Na2O in Pnma, No. 62 by HSE06+BSE => R(589 nm) 12.20 %, n at 589 nm 2.074
B11 TiAu in P4/nmm, No. 129 by DFT-r2SCAN => R(589 nm) 57.26 %, n at 589 nm 3.560, optical constant k at λ = 589 nm 3.539, n at 193 nm 1.342, optical constant k at λ = 193 nm 2.372
TiWNiAl5 in P2, No. 3, +3% [010] uniaxial strain, lateral dimensions fixed by DFT-r2SCAN => R(589 nm) 47.74 %, n at 589 nm 3.498, optical constant k at λ = 589 nm 2.558, n at 193 nm 1.674, optical constant k at λ = 193 nm 2.849
BF2 in Fm-3m, No. 225 by rev-vdW-DF2 => R(589 nm) 9.905 %, n at 589 nm 1.918, optical constant k at λ = 589 nm 0.030, n at 193 nm 2.555, optical constant k at λ = 193 nm 0.767
Pd5Ag4 in I4/mmm, No. 139 by DFT-PBEsol => R(589 nm) 63.27 %, n at 589 nm 2.111, optical constant k at λ = 589 nm 3.648, optical constant k at λ = 193 nm 1.374
InB3NP3 in Pm, No. 6, lattice fixed to that of GaB3NP3 by DFT-r2SCAN => R(589 nm) 26.65 %, n at 589 nm 3.058, optical constant k at λ = 589 nm 0.456, n at 193 nm 2.764, optical constant k at λ = 193 nm 2.804
gamma′-Co4N, at 4 gigapascals by DFT-PBEsol => R(589 nm) 55.62 %, n at 589 nm 2.464, optical constant k at λ = 589 nm 3.195, n at 193 nm 1.716, optical constant k at λ = 193 nm 1.801
beta-PbO2 in P42/mnm, No. 136 by DFT-PBEsol => R(589 nm) 20.90 %, n at 589 nm 2.489, optical constant k at λ = 589 nm 0.644, n at 193 nm 2.095, optical constant k at λ = 193 nm 0.817 [experimental value: refractive index 2.229 (plattnerite, at 589 nm, single value)]
MgAl2O4 spinel, +0.75% uniaxial strain parallel to [111] by HSE06+BSE => R(589 nm) 7.832 %, n at 589 nm 1.777 [experimental value: unstrained MgAl2O4 (Fd-3m): refractive index 1.72 (mean index)]
NiSi in Pmmn by r2SCAN+rVV10 => R(589 nm) 51.77 %, n at 589 nm 3.346, optical constant k at λ = 589 nm 2.977, n at 193 nm 1.903, optical constant k at λ = 193 nm 2.673 [experimental value: NiSi (Pnma): refractive index 2.431 (at 590.4 nm, polycrystalline film)]
RbCd4Bi3 in P4/mmm, No. 123 by TM => R(589 nm) 52.39 %, n at 589 nm 4.266, optical constant k at λ = 589 nm 2.848, n at 193 nm 0.527, optical constant k at λ = 193 nm 1.716
CaRhN in P42/mmc, No. 131 by DFT-PBEsol (remark: doubtful) => R(589 nm) 54.51 %, n at 589 nm 1.369, optical constant k at λ = 589 nm 2.534
ZrAgGe in P4/nmm, No. 129 by DFT (LDA) => R(589 nm) 50.08 %, n at 589 nm 3.708, optical constant k at λ = 589 nm 2.747, n at 193 nm 1.460, optical constant k at λ = 193 nm 2.293
ScAl2Ga6 in P6/mmm, No. 191 by DFT-r2SCAN => R(589 nm) 82.65 %, optical constant k at λ = 589 nm 6.483, n at 193 nm 0.271, optical constant k at λ = 193 nm 2.337
ReFe4Co4Ni in P4mm, No. 99 by DFT-r2SCAN => R(589 nm) 58.77 %, n at 193 nm 0.969, optical constant k at λ = 193 nm 1.849
BaBiO3 in Pm-3m, No. 221, at 6 gigapascals by DFT (LDA) => R(589 nm) 4.635 %, n at 589 nm 1.538, optical constant k at λ = 589 nm 0.099, n at 193 nm 2.412, optical constant k at λ = 193 nm 1.192
SnSi5C2 in Pmm2, No. 25 by r2SCAN+rVV10 => R(589 nm) 57.18 %, n at 589 nm 3.658, optical constant k at λ = 589 nm 3.532, n at 193 nm 1.037, optical constant k at λ = 193 nm 2.620
PdTa2O6 in P-421m, No. 113 by DFT-PBEsol => R(589 nm) 25.55 %, n at 589 nm 2.804, optical constant k at λ = 589 nm 0.772, n at 193 nm 1.652, optical constant k at λ = 193 nm 1.285
Zr6GaSi in P-6m2, No. 187 by DFT-PBEsol => R(589 nm) 57.36 %, n at 589 nm 3.356, optical constant k at λ = 589 nm 3.537, n at 193 nm 1.478, optical constant k at λ = 193 nm 2.592
HfZr2PtAu2Al3 in Amm2, -4.5% biaxial strain in the (001) plane by OFR2 => R(589 nm) 52.98 %, n at 589 nm 3.513, optical constant k at λ = 589 nm 3.085, n at 193 nm 1.865, optical constant k at λ = 193 nm 2.159
MgTaOs2 in P4/mmm by DFT-r2SCAN => R(589 nm) 44.21 %, n at 589 nm 4.281, optical constant k at λ = 589 nm 1.675, n at 193 nm 1.737, optical constant k at λ = 193 nm 3.016
HgO in P63mc, No. 186 by DFT-r2SCAN => R(589 nm) 21.48 %, n at 589 nm 2.304, optical constant k at λ = 589 nm 0.906, n at 193 nm 1.839, optical constant k at λ = 193 nm 0.574 [experimental value: HgO (montroydite, orthorhombic, Pnma): refractive index 2.5 (at 589 nm, single value)]
Mo3CrAl2C2 in P3m1, No. 156 by DFT-PBEsol (remark: doubtful: two programs disagree under PBEsol) => R(589 nm) 40.46 %, optical constant k at λ = 589 nm 1.943
Pb3Be3S2Se4 in Cm, No. 8, -1.5% uniaxial strain parallel to [010] by DFT-HSE06 (remark: doubtful: the k-mesh, or the interpolation on it, may be too coarse) => R(589 nm) 27.21 %, n at 589 nm 3.181, optical constant k at λ = 589 nm 0.030